Compound & Symmetry & Case & Method & Remark & Result \\
\hline
gaseous Ru(EtCp)Et & - & name: ethyl(ethylcyclopentadienyl)ruthenium & ωB97M-V//ωB97X-D3(BJ) & not checked against measurements & VIE 6.72 eV; adiabatic ionization potential 6.39 eV; vertical electron affinity EA_v 0.06 eV; adiabatic electron affinity (EA_a) 0.42 eV; vertical electron detachment energy of the anion 0.57 eV \\
Mg (single atom) / free-standing pristine 1L 1H-MoSe$_2$ & - & - & r2SCAN+rVV10 & this method missed its lab check; the saddle is unconfirmed & energy at the penetration transition state, referenced to the free atom 2.81 eV; energy change on moving one Mg atom from the bulk to the transition state for crossing the sheet 4.62 eV \\
wurtzite gallium nitride & #186 & Ni substitutional on Ga, charge -1, spin 1, about C1 symmetry, nucleus: Ga with 4 N at 1.90 to 1.96 Å, 3.15 Å from the atom with the most spin & PBEsol on HSE06 geometries & - & ⁶⁹Ga quadrupole coupling constant -11.5 MHz; local spin population from Voronoi analysis 0.006 electrons \\
MoNTa & #129 & at the r2SCAN equilibrium geometry & GGA-PBEsol & the lattice has imaginary phonons at 295 K in one or more functionals & ρλ along the a axis at constant λ 9.23 ×10⁻¹⁶ Ω m²; ρ₀λ product along c (constant mean free path approximation) 75.9 ×10⁻¹⁶ Ω m²; ρ$_{0λ}$ from the directionally averaged conductivity in the constant-mean-free-path approximation 13.1 ×10⁻¹⁶ Ω m² \\
phosphosilicate glass with one P to eight Si (modelled as Si32P4O74) & - & one Xe atom, at one cell's bottleneck, in a ring of 11 Si, 1 P and 12 O atoms, centred 2.09 Å from the nearest atom of the undisturbed glass, closest contact Xe to O 2.76 Å, at the transition state & r2SCAN+rVV10 & the glass is a bond-switching model & highest harmonic normal-mode frequency of the gas species with the glass network fixed 140 cm⁻¹; harmonic vibrational frequency of the guest's 2nd highest mode with the glass atoms frozen 80 cm⁻¹ \\
θ-aluminum oxide & - & O monovacancy neighboring an O monovacancy, charge-state-specific ground-state geometry & r²SCAN & not checked against measurements & Ω$_{rel}$ for q = +2 with E$_F$ at the valence-band maximum 1.6 Å³; relaxation volume in charge state +2 with the Fermi level at the conduction band minimum 16.0 Å³; ∂E^f/∂ε$_{biax}$, (001) plane, tensile ε > 0, q = +2, E$_F$ = VBM 33 meV/%; rate of change of formation energy with axial tensile strain, stress applied along [100] only, charge +2, electron chemical potential at the valence band maximum -6 meV/% \\
decomposition of surface-bound SiBr$_3$CH$_3$ to surface-bound SiBr$_3$ and CH$_3$ on silicon-terminated TaSi$_2$(10-12) & - & - & harmonic transition-state theory on RPBE//rev-vdW-DF2 & only an estimate, as no saddle converged; further bonds break past the saddle; the reactant is unbound in this method, so this means little & 200 °C forward rate constant, log10(k/s⁻¹) -8.6; 300 °C forward rate constant, log10(k/s⁻¹) -4.8; 400 °C forward rate constant, log10(k/s⁻¹) -2.1 \\
F (interstitial) at the CoSi$_2$/3C-SiC coincidence interface ((111)∥(111), both Si-terminated) & - & most favorable segregation site, 1 solute per 1.10 nm², supercell with 9:13 surface cells, rotation angle 13.9°, in-plane strains in SiC of 1.5% and 1.5% & r²SCAN & an idealized interface, with no sites tried inside the SiC & d$_{min}$(F-Si) at the F solute 1.57 Å; atoms-in-molecules (AIM) charge of the F solute atom -0.95 e; Voronoi volume of the F solute 12.2 Å³ \\